LAK on r2SCAN geometries run on 3C-SiC:Pb (F-43m, 1.56% of C sites, [Pb] = 7.6×10²⁰ cm⁻³), without spin-orbit coupling, periodic arrangement of neutral dopant atoms, undoped bulk r2SCAN cell dimensions (remark: not checked against measurements) finished: shift of the valence band maximum on doping, referenced to the host atomic cores = -0.128 eV, remaining spectral weight at the top of the valence band = 85 %, Pb character of the VBM = 1.0 %, ΔE_CBM (doped minus undoped, host cores aligned) = -0.053 eV, CBM spectral weight = 96 %, atom-projected weight of Pb at the conduction band edge E_C = 1.9 %
DFT (r2SCAN) run on SiGe (F-43m) with Mg on 3.12% of the Si sites (7.3×10²⁰ cm⁻³), ordered alloy, periodic array of neutral dopants, at the undoped r2SCAN lattice, no spin-orbit coupling (remark: not checked against measurements) finished: shift of the valence band maximum on doping, referenced to the host atomic cores = 0.274 eV, remaining spectral weight at the top of the valence band = 75 %, Mg character of the VBM = 2.1 %, VBM exchange splitting ΔE_ex (minority − majority) = 0.015 eV, ΔE_CBM (doped minus undoped, host cores aligned) = 0.072 eV, CBM spectral weight = 97 %
TASK on r2SCAN geometries run on GaAlAs2 (P-4m2) with Zn on 3.12% of the Ga sites (3.4×10²⁰ cm⁻³), ordered alloy, periodic array of neutral dopants, at the undoped r2SCAN lattice, no spin-orbit coupling (remark: not checked against measurements) finished: shift of the valence band maximum on doping, referenced to the host atomic cores = 0.065 eV, remaining spectral weight at the top of the valence band = 95 %, Zn character of the VBM = 1.9 %, ΔE_CBM (doped minus undoped, host cores aligned) = 0.048 eV, CBM spectral weight = 98 %, atom-projected weight of Zn at the conduction band edge E_C = 0.3 %
DFT (r2SCAN) run on Cl-substituted ZnSe (F-43m, 1.56% Cl occupancy on the Se site, 3.4×10²⁰ cm⁻³), without spin-orbit coupling, periodic arrangement of neutral dopant atoms, undoped bulk r2SCAN cell dimensions (remark: not checked against measurements) finished: shift of the valence band maximum on doping, referenced to the host atomic cores = -0.028 eV, remaining spectral weight at the top of the valence band = 96 %, Cl character of the VBM = 0.2 %, ΔE_CBM (doped minus undoped, host cores aligned) = -0.056 eV, CBM spectral weight = 99 %, atom-projected weight of Cl at the conduction band edge E_C = 0.8 %
TASK on r2SCAN+rVV10 geometries run on 2H-WSe2 (P63/mmc) with Br on 1.56% of the Se sites (5.0×10²⁰ cm⁻³), bulk layered crystal, periodic array of neutral dopants, at the undoped r2SCAN+rVV10 lattice, no spin-orbit coupling (remark: not checked against measurements; its carriers are neither clearly free nor bound) finished: shift of the valence band maximum on doping, referenced to the host atomic cores = -0.022 eV, remaining spectral weight at the top of the valence band = 99 %, Br character of the VBM = 0.1 %, VBM exchange splitting ΔE_ex (minority − majority) = 0.021 eV
TASK on r2SCAN geometries run on BP (F-43m) with Be on 3.12% of the B sites (1.3×10²¹ cm⁻³), periodic array of neutral dopants, at the undoped r2SCAN lattice, no spin-orbit coupling (remark: not checked against measurements) finished: shift of the valence band maximum on doping, referenced to the host atomic cores = 0.167 eV, remaining spectral weight at the top of the valence band = 95 %, Be character of the VBM = 2.6 %, ΔE_CBM (doped minus undoped, host cores aligned) = 0.099 eV, CBM spectral weight = 98 %, atom-projected weight of Be at the conduction band edge E_C = 0.7 %
TASK on r2SCAN geometries run on InAlP2:Be (P-4m2, [Be] = 3.4×10²⁰ cm⁻³, 3.12% of In sites), ordered alloy, periodically repeated neutral dopants, lattice constants fixed at the undoped r2SCAN values, no SOC (remark: not checked against measurements) finished: shift of the valence band maximum on doping, referenced to the host atomic cores = 0.032 eV, remaining spectral weight at the top of the valence band = 98 %, Be character of the VBM = 0.3 %, ΔE_CBM (doped minus undoped, host cores aligned) = 0.033 eV, CBM spectral weight = 99 %, atom-projected weight of Be at the conduction band edge E_C = 0.5 %
LAK on r2SCAN geometries run on Ta_Ti-doped TiO2 anatase (I41/amd) at 1.56% Ti-site occupancy (4.6×10^20 cm^-3), without spin-orbit coupling, periodic arrangement of neutral dopant atoms, undoped bulk r2SCAN cell dimensions (remark: not checked against measurements) finished: shift of the valence band maximum on doping, referenced to the host atomic cores = -0.026 eV, remaining spectral weight at the top of the valence band = 100 %, Ta character of the VBM = 0.0 %, ΔE_CBM (doped minus undoped, host cores aligned) = 0.009 eV, CBM spectral weight = 100 %, atom-projected weight of Ta at the conduction band edge E_C = 0.6 %
r2SCAN on r2SCAN+rVV10 geometries run on Se-doped 2H-WS2 (P63/mmc, 6.25% of S sites substituted, 2.3×10²¹ cm⁻³), non-SOC calculation, bulk layered phase, ordered array of charge-neutral dopants, undoped lattice constants from r2SCAN+rVV10 (remark: not checked against measurements) finished: shift of the valence band maximum on doping, referenced to the host atomic cores = 0.001 eV, remaining spectral weight at the top of the valence band = 100 %, Se character of the VBM = 1.5 %, ΔE_CBM (doped minus undoped, host cores aligned) = -0.025 eV, CBM spectral weight = 99 %, atom-projected weight of Se at the conduction band edge E_C = 3.5 %
LAK on r2SCAN+rVV10 geometries run on 2H-MoTe2 (P63/mmc) with S on 6.25% of the Te sites (1.6×10²¹ cm⁻³), bulk layered crystal, periodic array of neutral dopants, at the undoped r2SCAN+rVV10 lattice, no spin-orbit coupling (remark: not checked against measurements) finished: shift of the valence band maximum on doping, referenced to the host atomic cores = 0.070 eV, remaining spectral weight at the top of the valence band = 93 %, S character of the VBM = 3.8 %
DFT (r2SCAN) run on Se-doped AlSb (F-43m, 6.25% of Sb sites substituted, 1.1×10²¹ cm⁻³), ordered neutral dopants, r2SCAN+rVV10 lattice parameters of the pristine host, spin-orbit coupling neglected (remark: not checked against measurements) finished: shift of the valence band maximum on doping, referenced to the host atomic cores = -0.104 eV, remaining spectral weight at the top of the valence band = 93 %, Se character of the VBM = 1.5 %, ΔE_CBM (doped minus undoped, host cores aligned) = -0.143 eV, CBM spectral weight = 63 %, atom-projected weight of Se at the conduction band edge E_C = 9.9 %